Calculated properties

compound  system  functional  remark  result
polar orthorhombic (Pca21) HfO2 with Sr on 6.25% of the cation sites and compensating vacancies on 3.12% of the O sites  (001) epitaxial film, biaxial strain of +2%, alloy modelled by one Hf30Sr2O62 SQS, spatially uniform switching by oxygen transit through the metal planes, via Pbcm  r2SCAN+rVV10  not checked against measurements  polarisation switching barrier 147.1 meV per formula unit; energy of the switched state relative to the initial state, with the dopant sites unchanged 0.0 meV per formula unit; Ps along c (ΔP/2) 66.2 μC/cm²
N2H4 on GaN(0001) with 75% of top Ga sites capped by OH and 25% by H2O  coverage 0.95 per nm², reacted: N2H5 (with H from the surface, unbound)  HSE06-D3//r2SCAN+rVV10  not checked against measurements; the slab has an unscreened polarization field; the surface is metastable, as it has a lower form; other products may be lower  reactive adsorption energy relative to the gas-phase molecule (negative = exothermic) -1.02 eV
SiH2Cl2 on Si-terminated NbSi2(10-12) with a preadsorbed CH3 density of 7.8 × 10¹⁴ cm⁻²  A = 1.53 nm²  rev-vdW-DF2  the surface itself rearranges; it may split as it lands; may include a further rebuilding of the surface  Bader charge on the adsorbate (net) 0.00 e; work function change upon adsorption, ΔΦ -0.13 eV; ω_max of the adsorbate (harmonic) 2216 cm⁻¹
hydroxylated m-HfO2(-111) with 2.3 terminal and 2.3 bridging OH groups per nm²  reaction Cr(CO)6 → Cr(CO)5* + CO (neutral ligand's displacement), surface supercell of 1.31 nm²  HSE06-D3(BJ)//r2SCAN+rVV10  not checked against measurements  reaction energy from separated reactants to separated products 0.09 eV; E(adsorbed products) − E(separated reactants), before desorption -0.51 eV; energy cost of desorbing the gaseous product from the surface 0.60 eV